r2SCAN+rVV10 gives the (11-20) surface plane of Ag2Mg2CdTe4 (No. 164) a surface energy σ of 0.50 J m⁻².
r²SCAN gives the (103) surface plane of CdZnSb3As (No. 76) (remark: may be polar) a surface energy σ of 0.41 J m⁻².
r²SCAN predicts that the (311) surface plane of C15 PrOs2 has a surface energy σ of 1.78 J m⁻².
r2SCAN+rVV10 predicts that the (21-30) surface plane of WZ AlAs has a surface energy σ of 0.91 J m⁻².
PBEsol gives the (210) surface plane of A15 Mo3Ge a surface energy σ of 2.81 J m⁻².
r²SCAN predicts that the (010) surface plane of Ac2Ge2O7 (No. 14) has a surface energy σ of 0.87 J m⁻².
r2SCAN+rVV10 gives the (11-1) surface plane of SrBi2O4 (No. 15) a surface energy σ of 0.53 J m⁻².
r²SCAN gives the (10-10) surface of 6H-BaRuO3 (P63/mmc) a surface energy σ of 1.09 J m⁻².
r2SCAN+rVV10 predicts that the (30-1) surface plane of Sb4TeSe5 (No. 11) has a surface energy σ of 0.28 J m⁻².
r²SCAN gives the (001) surface of Mn2Fe3Co4 (I4/mmm) a surface energy σ of 1.53 J m⁻².
r²SCAN gives the (310) surface of Mg3CdS4 (Pm-3m) a surface energy σ of 0.58 J m⁻².
r²SCAN gives the (11-23) surface plane of LiPd2Be15 (No. 156) a surface energy σ of 2.18 J m⁻².
r²SCAN predicts that the (310) surface plane of Sr4Ga10Sn13 (No. 217) has a surface energy σ of 0.62 J m⁻².
r²SCAN gives the (10-10) surface plane of TiAl5 (No. 182) a surface energy σ of 1.28 J m⁻².
r²SCAN predicts that the (001) surface plane of ZnAlSiN3 (No. 4) has a surface energy σ of 2.15 J m⁻².
r2SCAN+rVV10 predicts that the (011) surface plane of Zn2PI (No. 33) has a surface energy σ of 0.47 J m⁻².
r2SCAN+rVV10 predicts that the (101) surface plane of CH2ClF (No. 4) has a surface energy σ of 0.11 J m⁻².
r²SCAN predicts that the (210) surface plane of BaLaNb2O3N3 (No. 7) has a surface energy σ of 1.30 J m⁻².
r2SCAN+rVV10 predicts that the (001) surface plane of Ca2(O2)F2 (No. 2) has a surface energy σ of 0.59 J m⁻².
r²SCAN gives the (041) surface of Ta5W4B2 (Cmmm) a surface energy σ of 3.77 J m⁻².
r2SCAN+rVV10 predicts that the (21-30) surface plane of NF3 (No. 186) has a surface energy σ of 0.08 J m⁻².
r²SCAN gives the (100) surface plane of K2Be2Si3O9 (No. 14) (another cut) a surface energy σ of 0.44 J m⁻².
r²SCAN predicts that the (21-30) surface plane of MgCdInAsSe2 (No. 186) has a surface energy σ of 0.45 J m⁻².
r²SCAN gives the (11-21) surface plane of Sc3NiAl3Ge2 (No. 189) (no spin) a surface energy σ of 1.39 J m⁻².